First-principles data

r²SCAN+rVV10 with HSE06 band edges gives HfIr3(111) on a BeO(0001)B substrate, coincidence cell 2 (remark: this method failed a lab check: a barrier's change between two metals on one substrate) an n-SBH of 4.79 eV and a p-SBH of 4.80 eV.

r²SCAN with HSE06 band edges gives Li on ZnS(001) (remark: this method failed a lab check: a barrier's change between two contacts on one III–V crystal; this method failed a lab check: a barrier's change between two nitrides or other such compounds on Si or Ge) an n-SBH of 0.682 eV and a p-SBH of 2.68 eV.